First-principles data

orthorhombic AlGa$_{2}$N$_{3}$ in #44, (010) face; HSE06, as a correction to r2SCAN+rVV10; ionization energy I from DFT-HSE06 6.67 eV; HSE06 electron affinity of the most stable surface 2.88 eV
CdI2-type SiS$_{2}$ in #164, nitrogen interstitial; r2SCAN+rVV10, against HSE06's band edges; acceptor ionization energy ΔE$_{A}$ from the valence band edge 1.31 eV; deepest defect energy level (above the VBM or below the CBM, whichever is closer) 0.91 eV